First-principles data

formula & system & method & remark & oxygen-17 quadrupolar coupling C_Q [MHz] & asymmetry parameter η of the electric field gradient tensor \\
\hline
a-InGaZnO$_{4}$ (cooling rate 3 K/ps) & O atom (neighbours Ga at 1.81 Å (which has 4 O), In at 2.13 Å (6 O), In at 2.20 Å (5 O), In at 2.63 Å (5 O); 2.5 Å from the defect) at an O vacancy (charge 0; the missing O was bonded to 2 In and 1 Ga; nearest metals Ga at 1.5 Å, In at 1.8 Å, In at 2.4 Å, Zn at 3.2 Å and Zn at 3.2 Å) & r2SCAN & such values missed their lab check; a learned potential made the glass & 3.65 & 0.78 \\